Computed values

We ran DFT (r2SCAN) on H8CdCuO4Cl4 [P-1] and found that its maximum local spin moment is 0.668 μ_B.
When CoUAs2 [P4/nmm] is calculated with HSE12s, the maximum local spin moment is 1.750 μ_B.
When CoMgO3 [R-3] is calculated with DFT (PBEsol), the maximum local spin moment is 0.704 μ_B.
When RuCs2Cl2Br4 [I4/mmm] is calculated with HSE12s, the maximum local spin moment is 1.780 μ_B.
When a freestanding sheet of CrSCl [Pmmn] (2 monolayers) is calculated with DFT (r2SCAN), the maximum local spin moment is 3.044 μ_B.
We ran DFT (PBEsol) on RhCs4O4 [I4/m] (remark: not the ground state) and found that its maximum local spin moment is 1.367 μ_B.
We ran HISS on the CuGd3O6 (1 1 0) surface [P-1] (film thickness 11.8 Å) and found that its maximum local spin moment is 6.918 μ_B.
When a freestanding sheet of Co2Te2ClBr [Pmm2] (1 layer thick) is calculated with HISS, the maximum local spin moment is 0.980 μ_B.
When PuLa3Br12 [P-6] is calculated with DFT (r2SCAN), the maximum local spin moment is 5.024 μ_B.
We ran hybrid DFT (HSE06) on a (100) thin film of Co3Si (roughly 8 Å in thickness, outermost Co sites occupied by Fe) (remark: doubtful: the cells may differ in a second way, such as a distortion that only some of them made, so their differences needn't come from the stated change) and found that its maximum local spin moment is 3.096 μ_B.
When Pt2V2S3Se5 [Cm] is calculated with r2SCAN+rVV10, the maximum local spin moment is 1.185 μ_B.
When the V2Ga2O7 (1 1 0) surface [C2/m] (film thickness 9.7 Å) is calculated with r2SCAN+rVV10, the maximum local spin moment is 1.300 μ_B.
We ran DFT (r2SCAN) on Re substituting for Ta in wolframite InTaO4 [P2/c] (1 in 4) (remark: doubtful) and found that its maximum local spin moment is 1.019 μ_B.
When H substituting for O (site 2 of 5) in Li4MoO5 [P-1] (1 in 20) is calculated with BEEF-vdW (remark: doubtful: differences from other cells or methods may come from unequal k-meshes, smearings or other settings), the maximum local spin moment is 0.755 μ_B.
We ran DFT (PBEsol) on Te-site As (AsTe) in CuNa5O2Te [P4/mmm] (1 out of 4) (remark: doubtful) and found that its maximum local spin moment is 0.203 μ_B.
We ran hybrid DFT (HSE06) on a (110) thin film of Fe5O8 (roughly 10 Å in thickness, outermost O sites occupied by S) and found that its maximum local spin moment is 4.051 μ_B.
We ran DFT (PBEsol) on Na-site Pb (PbNa) (site 2 of 2) in LiNa3I4 [Cmmm] (1 out of 12) (remark: doubtful: two programs disagree under PBEsol) and found that its maximum local spin moment is 0.393 μ_B.
When a (110) thin film of BiPdGd (roughly 12 Å in thickness, outermost Gd sites occupied by Y) is calculated with hybrid DFT (HSE06), the maximum local spin moment is 7.054 μ_B.
We ran HISS on CrKSeTe [R3m] and found that its maximum local spin moment is 3.402 μ_B.
We ran DFT (r2SCAN) on ZnPrSbO [P4/nmm] (remark: doubtful: the cell isn't fully relaxed) and found that its maximum local spin moment is 1.913 μ_B.
We ran AM05 on a neutral In monovacancy (VIn) (site 5 of 8) in In8P3As5 [R3m] (supercell of 48 atoms) and found that its maximum local spin moment is 0.143 μ_B.
We ran HISS on a freestanding sheet of VTi2Se6 [C2/m] (2 monolayers) and found that its maximum local spin moment is 1.839 μ_B.
We ran WC on the VBaF6 (11-20) surface [R-3] (film thickness 7.4 Å) and found that its maximum local spin moment is 0.926 μ_B.
When the MnTiO4 (1 0 0) surface [I-4m2] (film thickness 5.6 Å) is calculated with DFT (r2SCAN), the maximum local spin moment is 2.825 μ_B.
When a neutral Al monovacancy (VAl) (site 1 of 2) in montebrasite (LiHAlPO5) (supercell of 36 atoms) is calculated with DFT (LDA) (remark: doubtful: differences from other cells or methods may come from unequal k-meshes, smearings or other settings), the maximum local spin moment is 0.355 μ_B.
When the WZrMn2O8 (0 1 0) surface [Cmmm] (film thickness 7.0 Å) is calculated with DFT (r2SCAN) (remark: not the ground state), the maximum local spin moment is 3.450 μ_B.
When Si20C19Br [P3m1] is calculated with SCAN (remark: doubtful), the maximum local spin moment is 0.024 μ_B.
We ran DFT (r2SCAN) on a neutral Mn vacancy in Rb2NaMnH6 [P-3m1] (60-atom cell) (remark: doubtful: differences from other cells or methods may come from unequal k-meshes, smearings or other settings) and found that its maximum local spin moment is 2.570 μ_B.
We ran DFT (PBEsol) on a (010) film of MgOsO4 (about 13 Å thick ({110} on the underlying tetragonal axes), with S for the outermost O) (remark: doubtful: the result may have an error that comes from the set-up or the analysis) and found that its maximum local spin moment is 0.632 μ_B.
When a (010) thin film of NiSrF4 (thickness t ≈ 7 Å (ordered-cell indices), Br substitution at the outermost F sites) is calculated with hybrid DFT (HSE06), the maximum local spin moment is 1.749 μ_B.
When a neutral Ti monovacancy (VTi) (site 1 of 2) in CoTi3S6 [R-3] (supercell of 30 atoms) is calculated with mTASK, the maximum local spin moment is 2.078 μ_B.
When SnCoAc2O6 [C2/m] is calculated with DFT (PBEsol) (remark: not the ground state), the maximum local spin moment is 2.504 μ_B.